Simulation summary

| Formula | System | Theory | Remark | Result |
|---|---|---|---|---|
| aqueous cleavage of the Si-N bond of Si(NH2)2-NH in the ring Si(NH2)2NH(SiH2NH)2 (a cluster model of silicon nitride) by F⁻ | 3 further explicit waters, etchant at 1 mol/L, associative path | r2SCAN-D4/SMD//B3LYP-D4 | this method missed its lab check; ωB97M-V's Si-N barriers are far below those from measured etch rates | Gibbs energy barrier at 25 °C (largest rise from the reactants or any minimum reached first) 69.7 kJ/mol; log10 of the Eyring rate per bond in s⁻¹ (25 °C, 1 mol/L of etchant) 0.6 |
| gas-phase protolysis Pt(acac)2 + N2H4 → Pt(NH2NH)(acac) + Hacac | Hacac: acetylacetone (enol), acac: acetylacetonate | r2SCAN-D4//ωB97X-D3(BJ) | the same calculation in ωB97M-V missed its lab check on activation energies; the saddle lies below the separated products | activation enthalpy at 298 K (from separated reactants, singlet path) 63.2 kJ/mol |
| aqueous reaction of water with the SiGe model cluster GeH(SiH3)F-SiH3 that breaks the Ge–Si bond | 3 further explicit waters, in pure water, associative path | LC-ωPBE-D3(BJ)/SMD//B3LYP-D4 | this method missed its lab check | Gibbs energy of the reactant complex relative to the separated reactants (25 °C) 18.7 kJ/mol; Gibbs energy of the first intermediate relative to the separated reactants (adduct, 25 °C) 14.5 kJ/mol; Gibbs energy of the second transition state relative to the separated reactants (Ge-Si breaks and H transfer, 25 °C) 169.2 kJ/mol; Gibbs energy of the second intermediate relative to the separated reactants (with the bond broken and a new group on the center, 25 °C) 169.7 kJ/mol; Gibbs energy of the third transition state relative to the separated reactants (2 H transfers, 25 °C) 165.4 kJ/mol; Gibbs energy of the product complex relative to the separated reactants (25 °C) -0.5 kJ/mol |
| H adatom on the Si-terminated PtSi(011) surface | axes b < a < c, 1.3 H atoms/nm², most stable site | rev-vdW-DF2 | run without spin, though it may be magnetic | largest displacement of a host atom 0.09 Å; strain energy of the host lattice 0.05 eV |